First-principles data

* nickel silicide (NiSi₆₄) (space group R3̄m), Fe substituting for Si: the study of a defect (r²SCAN, against HSE06's band edges) defect formation energy E_f (EF at midgap, most favorable chemical potentials) 2.59 eV
* sinoite (Si₂ON₂), Fe interstitial defect: the study of a defect (r²SCAN, against HSE06's band edges) defect formation energy E_f (EF at midgap, most favorable chemical potentials) 3.50 eV, midgap interstitial formation energy E_form relative to the elemental phase 3.50 eV
* MgB7 (space group Imma), interstitial Na: the study of a defect (r²SCAN, against HSE06's band edges) defect formation energy E_f (EF at midgap, most favorable chemical potentials) 2.23 eV, midgap interstitial formation energy E_form relative to the elemental phase 2.20 eV
* triclinic CaGe₂O₅, Na substituting for Ca: the study of a defect (r²SCAN, against HSE06's band edges, with one trapped carrier's self-interaction removed) defect formation energy E_f (EF at midgap, most favorable chemical potentials) 0.45 eV
* Ag2BeSiS4 (space group I-4), interstitial Cl: the study of a defect (r²SCAN, against HSE06's band edges) defect formation energy E_f (EF at midgap, most favorable chemical potentials) 2.73 eV, midgap interstitial formation energy E_form relative to the elemental phase 1.48 eV
* La₂NHCl₂ (space group Ibam), H-on-Cl antisite: the study of a defect (r²SCAN, against HSE06's band edges) defect formation energy E_f (EF at midgap, most favorable chemical potentials) 0.35 eV
* monoclinic AlNbO₄, Si substituting for Al: the study of a defect (r²SCAN, against HSE06's band edges, with one trapped carrier's self-interaction removed) defect formation energy E_f (EF at midgap, most favorable chemical potentials) -0.53 eV
* platinum sulfide (PtS) (space group P4₂/m), Cu interstitial defect: the study of a defect (r²SCAN, against HSE06's band edges) defect formation energy E_f (EF at midgap, most favorable chemical potentials) 1.13 eV, midgap interstitial formation energy E_form relative to the elemental phase 1.07 eV
* monoclinic Y₂MoO₆, Cl interstitial defect: the study of a defect (r²SCAN, against HSE06's band edges) defect formation energy E_f (EF at midgap, most favorable chemical potentials) 3.95 eV, midgap interstitial formation energy E_form relative to the elemental phase 2.75 eV
* yttrium molybdenum nitride (YMoN₃) (space group C2/c), Ta substituting for Mo: the study of a defect (r²SCAN, against HSE06's band edges) defect formation energy E_f (EF at midgap, most favorable chemical potentials) 1.27 eV, mid-gap defect formation energy minimised over sites and allowed chemical potentials 1.27 eV
* FeSi-type RuSi, H interstitial defect: the study of a defect (r²SCAN, against HSE06's band edges) defect formation energy E_f (EF at midgap, most favorable chemical potentials) 1.48 eV
* Mg₃Te₂Se (space group Cc), Na interstitial defect: the study of a defect (r²SCAN+rVV10, against HSE06's band edges) defect formation energy E_f (EF at midgap, most favorable chemical potentials) 0.27 eV, midgap interstitial formation energy E_form relative to the elemental phase -0.41 eV